First-principles data

the gas-phase reaction Ti(N(CH3)2)2Cl2 → TiH(N(CH3)2)Cl2 + CH3NCH2 was studied in transition-state theory on CCSD(T)//PBE0-D3(BJ) with Lindemann falloff (remark: the same calculation in ωB97M-V missed its lab check on main-group rates; the saddle lies below the separated products), where its log10 k(T, p) in s⁻¹ for T = 300 °C, p = 100 Pa, bath gas N$_{2}$ equals -5.9. An In atom (neighbours O at 2.08, 2.13, 2.15, 2.25 and 2.27 Å; nearest metal Ga at 2.85 Å; 2.31 Å from the defect) at an O vacancy (charge +1; the missing O was bonded to 1 In, 2 Ga and 1 Zn; nearest metals Ga at 1.8 Å, In at 2.3 Å, Zn at 2.7 Å, Ga at 2.8 Å and Zn at 3.2 Å) in amorphous indium gallium zinc oxide with an atomic ratio of In:Ga:Zn = 1:4:1 was studied in HSE06 on r2SCAN geometries (remark: not checked against measurements; a learned potential made the glass; this method's Ga and In couplings were 30 to 70% too small in two measured radicals; the isotropic part lacks core polarization; this form is never the stable one in HSE06), where its a$_{iso}$(¹¹⁵In) equals 1069 MHz, its ¹¹⁵In hyperfine interaction along the principal axis of weakest coupling equals 1030 MHz, its second-strongest principal hyperfine coupling to the indium-115 nucleus equals 1034 MHz and its largest-magnitude principal value of the ¹¹⁵In hyperfine tensor equals 1143 MHz. Within scalar-relativistic Hartree-Fock, an isolated neutral C–Br atom pair (lowest electronic state found, head-on collision, by centre-of-mass energy) (remark: not checked against measurements) is found to have a classical turning point at 1000 eV of 0.3814 Å and a classical turning point at 3000 eV of 0.2337 Å. RuAl [Pm$\bar{3}$m, #221] (in tension along [221], other stresses relaxed) was studied in DFT-r2SCAN (remark: run without spin, though a magnetic state lies lower at the highest stress; past the first instability in r2SCAN), where its lowest normal-mode frequency of a small supercell at tensile strain ε = 15% (centre-of-mass translations omitted, negative for an unstable mode) equals -1.57 THz.